DFT results

PBEsol ΔSCF on r2SCAN geometries predicts that platinum on the gallium site (PtGa) in monoclinic gallium oxide (charge +1, on the Ga site with 6 O at 1.94 to 2.07 Å, atom: Ga with 6 O at 1.91 to 2.13 Å, 3.1 Å from the defect) (remark: such values missed their lab check, which had only other elements) has a Ga 2p binding energy shift with respect to the corresponding site in the pristine bulk of 0.39 eV and a Ga 2p BE shift referenced to the mean over Ga sites in the pristine host of 0.33 eV. r2SCAN ΔSCF predicts that a Ga atom (neighbours O at 1.84, 1.86, 1.88 and 1.88 Å; nearest metal Zn at 2.95 Å) in amorphous Ga-Zn-O with Ga:Zn = 1:5 (defect-free, quenched sample 4) (remark: not checked against measurements; a learned potential made the glass) has an EB(Ga 2p) − ⟨EB(Ga 2p, defect-free film)⟩ of 0.16 eV.